Calculated properties

Crystal; Space group; System; Theory; Ionisation energy [eV]
Mg2SeTe; I-42d; (110) surface, 4.4 Å film; DFT (PBEsol); 6.17
CdTe4Zn3 (11-20); #160; film thickness 6.5 Å; HISS; 6.00
As2Ga3InN2 (11-20); #160; film thickness 5.4 Å; DFT (PBEsol); 4.93
SbAlTe3; P21/m; (010) surface, 6.1 Å film; HSE12s; 5.79
O3OsTl (11-20); #148; film thickness 8.2 Å; HSE06 hybrid DFT; 4.68
Br6Cs2NaTi; -; (110)-oriented film, ~8 Å thick; DFT (PBEsol); 4.00
Lu2O5Zr; -; (001)-oriented film, film thickness ~11 Å, plane indexed on the ordered lattice; HSE12s+SOC; 5.77
TiSiO4; P-421m; (100) surface, 6.6 Å film; HSE06 hybrid DFT; 8.87